Simulation summary

1. Mo$_{2}$Ta$_{8}$TiHf (space group P$\bar{1}$): r²SCAN density of states within about 0.4 eV of the Fermi level 1.147 states/eV per atom, shear modulus (Hill average) 61.96 GPa, Young's modulus (Hill average) 167.5 GPa, highest zone-centre vibration of the computed cell 228.3 cm⁻¹, energy of mixing from TiTa4Mo and HfTa4Mo in the C2/m structure 5.182 meV/atom, Poisson's ratio (Hill average) 0.352
2. OI$_{2}$ (space group I4$_{1}$/amd): optB86b-vdW density of states within about 0.4 eV of the Fermi level 0.710 states/eV per atom
3. GeSi9C2 (space group Pmm2): PBEsol density of states within about 0.4 eV of the Fermi level 0.074 states/eV per atom
4. PbSnCd$_{2}$Ge$_{2}$P$_{2}$As$_{2}$ (space group P1): r²SCAN density of states within about 0.4 eV of the Fermi level 0.089 states/eV per atom, highest zone-centre vibration of the computed cell 319.5 cm⁻¹, energy of mixing from CdSnGePAs and CdPbGePAs in the P1 structure 3.352 meV/atom
5. La$_{3}$SbBiAs (space group C2/c): HSE06 density of states within about 0.4 eV of the Fermi level 0.098 states/eV per atom
6. V6Mo3Mn2Cr (space group Cmmm): PBEsol density of states within about 0.4 eV of the Fermi level 0.699 states/eV per atom, shear modulus (Hill average) 86.37 GPa, Young's modulus (Hill average) 231.8 GPa, highest zone-centre vibration of the computed cell 341.0 cm⁻¹, energy of mixing from V2MoCr and V2MoMn in the P4/mmm structure -6.826 meV/atom, Poisson's ratio (Hill average) 0.342
7. Ga3AlN2SbP (space group Cm): HSE06 density of states within about 0.4 eV of the Fermi level 0.171 states/eV per atom, highest zone-centre vibration of the computed cell 625.6 cm⁻¹
8. PbTi$_{10}$Si (space group C2/m): BEEF-vdW density of states within about 0.4 eV of the Fermi level 1.303 states/eV per atom
9. CoMgSb (space group F$\bar{4}$3m): r²SCAN+rVV10 density of states within about 0.4 eV of the Fermi level 0.870 states/eV per atom
10. In$_{2}$CdAu$_{9}$ (space group P$\bar{3}$m1): HSE06 density of states within about 0.4 eV of the Fermi level 0.254 states/eV per atom
11. Ir$_{2}$VTaO$_{8}$ (space group Immm): N12 density of states within about 0.4 eV of the Fermi level 0.492 states/eV per atom, largest spin moment on one atom 0.000 μB
12. fluorite-type LuH$_{2}$ (space group Fm$\bar{3}$m): HSE06 density of states within about 0.4 eV of the Fermi level 0.158 states/eV per atom
13. Ti$_{2}$W$_{2}$S$_{7}$Se (space group P3m1), -1.5% biaxial strain in the (0001) plane: optB86b-vdW density of states within about 0.4 eV of the Fermi level 0.282 states/eV per atom
14. Ba3Ti2S7 (space group I4/mmm), at 0.5 GPa: LDA density of states within about 0.4 eV of the Fermi level 0.270 states/eV per atom
15. Ga$_{2}$Fe$_{2}$Si (space group C2/m): optB86b-vdW density of states within about 0.4 eV of the Fermi level 0.971 states/eV per atom
16. V$_{8}$W$_{3}$Mn (space group P$\bar{4}$m2): r²SCAN density of states within about 0.4 eV of the Fermi level 0.719 states/eV per atom, spin polarisation near the Fermi level 35.90 %, highest zone-centre vibration of the computed cell 440.7 cm⁻¹, largest spin moment on one atom 3.537 μB, energy of mixing from WV2 and MnV2 in the Fd-3m structure 28.72 meV/atom
17. CaAg2 (space group C2/m): PBEsol density of states within about 0.4 eV of the Fermi level 0.386 states/eV per atom
18. Mo$_{3}$ZrS$_{4}$Se$_{2}$Te$_{2}$ (space group P1): r²SCAN+D3(BJ) density of states within about 0.4 eV of the Fermi level 0.557 states/eV per atom
19. Hf$_{2}$Ge (space group I4/mcm): PBEsol density of states within about 0.4 eV of the Fermi level 0.440 states/eV per atom
20. BiFeLa$_{3}$ (space group R3m): HSE06 density of states within about 0.4 eV of the Fermi level 0.615 states/eV per atom
21. Sn$_{5}$InNi$_{6}$ (space group R32): BLYP density of states within about 0.4 eV of the Fermi level 0.515 states/eV per atom
22. CdLaSi (space group Cmcm): r²SCAN density of states within about 0.4 eV of the Fermi level 0.594 states/eV per atom
23. MgCdCu4O6 (space group Pmm2): HSE06 (remark: doubtful: a missing or small moment may come from starting with too little spin, or none) density of states within about 0.4 eV of the Fermi level 0.220 states/eV per atom
24. GaAgPt$_{2}$ (space group Fmmm): PBEsol density of states within about 0.4 eV of the Fermi level 0.267 states/eV per atom, highest zone-centre vibration of the computed cell 211.7 cm⁻¹
25. PtSSe (space group P2/m): HSE06+D3(BJ) (remark: doubtful: it relaxed to a cell whose proportions differ from the given one's by over 8%) density of states within about 0.4 eV of the Fermi level 0.114 states/eV per atom
26. InNbTi$_{2}$ (space group Cmmm): r²SCAN density of states within about 0.4 eV of the Fermi level 1.021 states/eV per atom
27. Ni$_{8}$La$_{2}$SiGe (space group Immm): r²SCAN density of states within about 0.4 eV of the Fermi level 0.604 states/eV per atom, highest zone-centre vibration of the computed cell 345.7 cm⁻¹, energy of mixing from LaNi4Si and LaNi4Ge in the Cmmm structure 0.070 meV/atom
28. CoTiNi2N (space group P4/mmm), on the lattice of CoPtNi2N: PBEsol+SOC (remark: doubtful) density of states within about 0.4 eV of the Fermi level 1.232 states/eV per atom, largest spin moment on one atom 0.799 μB, largest orbital moment on one atom, in size 0.036 μB
29. TaSn$_{3}$Se$_{6}$Te$_{2}$ (space group P2/m): r²SCAN+rVV10 density of states within about 0.4 eV of the Fermi level 0.223 states/eV per atom
30. Mo$_{2}$S$_{3}$Se (space group Imm2): PBEsol density of states within about 0.4 eV of the Fermi level 0.571 states/eV per atom
31. Sn$_{2}$MoHfS$_{8}$ (space group C2/m): HSE06 density of states within about 0.4 eV of the Fermi level 0.221 states/eV per atom
32. Hg$_{4}$Cd$_{3}$ZnMg$_{4}$ (space group P$\bar{4}$3m): r²SCAN density of states within about 0.4 eV of the Fermi level 0.365 states/eV per atom